Calculated properties

r2SCAN meta-GGA run on LiTb4Ni (F-43m), (111) surface, no spin finished: γ_surf = 0.93 J m⁻²
r²SCAN+rVV10 run on (0 0 1) TcHg10MgSe4S8 surface (P1, triclinic) finished: γ_surf = 0.31 J m⁻²
r²SCAN+rVV10 run on (11-20) AlZnSbTe surface (R3m, rhombohedral) finished: γ_surf = 0.60 J m⁻²
r2SCAN meta-GGA run on (0001) Al3FeNbSc surface (R-3m, rhombohedral) finished: γ_surf = 1.84 J m⁻²
r2SCAN meta-GGA run on (0001) Ti3C2Sb surface (P-3m1, trigonal) finished: γ_surf = 0.79 J m⁻²
r2SCAN meta-GGA run on (0 1 0) In5Gd3 surface (Cmcm, orthorhombic) finished: γ_surf = 0.96 J m⁻²
r²SCAN+rVV10 run on (1 1 0) Be2TeSe surface (I-42d, tetragonal) finished: γ_surf = 0.62 J m⁻²
r2SCAN meta-GGA run on (10-10) SnZr4C3 surface (P6_3/mmc, hexagonal) finished: γ_surf = 1.92 J m⁻²
r²SCAN+rVV10 run on MgCd2BeS4 (Pc), (032) surface (remark: perhaps lowered by a distortion) finished: γ_surf = 0.64 J m⁻²
r²SCAN+rVV10 run on (1 1 2) YSi surface (I4_1/amd, tetragonal) finished: γ_surf = 1.24 J m⁻²
r2SCAN meta-GGA run on (1 0 0) GdLiKF5 surface (P2_1/c, monoclinic) finished: γ_surf = 0.45 J m⁻²
r²SCAN+rVV10 run on (1 2 1) SnHg2GeAs4 surface (I-4, tetragonal) finished: γ_surf = 0.60 J m⁻²
r²SCAN+rVV10 run on (1 2 0) beta-NaFeO2-type MgSiN2 surface finished: γ_surf = 2.49 J m⁻²
r²SCAN+rVV10 run on NaTh2Ga2Ge2N2 (R-3m), (0001) surface finished: γ_surf = 0.51 J m⁻²
r2SCAN meta-GGA run on (11-23) Sc2BiSbO6 surface (R3, rhombohedral) finished: γ_surf = 0.94 J m⁻²
r²SCAN+rVV10 run on (0 1 1) Al3ScC3 surface (Pnma, orthorhombic) finished: γ_surf = 2.11 J m⁻²